| Crystal | System | Method | Remark | Result |
|---|---|---|---|---|
| loss of I⁺ from gas-phase ZrCl2I⁺ leaving neutral ZrCl2 | - | ωB97M-V//ωB97X-D3(BJ) | not checked against measurements; includes a large, rough spin-orbit shift | ΔE of dissociation at 0 K 6.24 eV |
| melt-quenched amorphous InGaZnO4 (quench rate 3 K/ps) | In atom (neighbours O at 2.01, 2.03 and 2.16 Å; H at 1.84 Å; nearest metal Zn at 3.27 Å; 1.84 Å from the defect) at an O vacancy holding two H (charge +2; as one H on metal and a hydroxyl; the missing O was bonded to 2 In and 1 Zn; nearest metals In at 2.1 Å, Zn at 2.1 Å, In at 2.2 Å, Ga at 2.9 Å and Zn at 3.4 Å) | r2SCAN ΔSCF | not checked against measurements; a learned potential made the glass; without the cell's charged background, about 0.2 eV higher per unit of positive charge | In 3d binding energy relative to the average for indium in the defect-free film 0.40 eV |
| the gas-phase ion-pair formation e⁻ + RuH(PF3)3 → RuH(PF3)2⁺ + PF3⁻ + e⁻ | - | r2SCAN-D4//ωB97X-D3(BJ) | not checked against measurements | 0 K thermochemical limit for the reaction 9.06 eV |
| clean tungsten (110) surface | bis(ethylcyclopentadienyl)ruthenium adsorbed on a full inhibitor layer of acetylacetone (enol) (bound by Hacac → C5H7O2* + ½ H2; 2.7 per nm²), 1.48 nm² supercell | transition-state theory on optB88-vdW//r2SCAN+rVV10 | not checked against measurements; with estimated vibrations | Arrhenius activation energy Ea,des for desorption of the intact molecule, T = 250 °C 0.85 eV; log10 of the molecular desorption rate constant in s⁻¹ at 150 °C 8.1; log10 of the molecular desorption rate constant in s⁻¹ at 250 °C 10.1; log10 of the molecular desorption rate constant in s⁻¹ at 350 °C 11.4 |
| gas-phase ion-pair formation e⁻ + SnCl(OMe) → SnCl⁺ + OCH3⁻ + e⁻ | - | CCSD(T)//ωB97X-D3(BJ) | not checked against measurements | 0 K thermochemical limit for the reaction 9.15 eV |
| clean m-HfO2(-111) | surface O atom (bonded to 2 Hf, and to W of the adsorbate; level with the adsorbate-free surface's top heavy atom) beside intact adsorbed WF6, surface concentration Γ = 0.76 nm⁻² | r2SCAN+rVV10 | at best metastable, as a reacted form is lower | smallest bond length d(O–Hf) 2.14 Å; largest bond length d(O–Hf) 2.30 Å; O–W bond length to the adsorbate 1.83 Å |
| amorphous In-Ga-Zn oxide (In:Ga:Zn = 3:1:1) | In atom (bonded to 5 O; to 6 O without the defect; 2.52 Å from the defect) at an O vacancy (charge 0; the missing O was bonded to 2 In, 1 Ga and 1 Zn; nearest metals In at 1.4 Å, Ga at 1.7 Å, Zn at 2.5 Å, In at 2.5 Å and In at 3.7 Å) | r2SCAN meta-GGA | not checked against measurements; a learned potential made the glass; with the core hole its sign may differ | ΔEB(In 1s, initial state) with respect to the pristine-film In average -0.01 eV; initial-state In 1s core-level binding energy shift relative to the same atom in the defect-free structure 0.32 eV |
| wurtzite Al0.67Sc0.33N with B on 8.33% of the cation sites | (0001) film at -1% biaxial strain, one quasi-random Al28Sc16B4N48 cell | r2SCAN+rVV10 | - | ECN(N) 3.1; mean bond distance of N to its bonded neighbours 1.836 Å |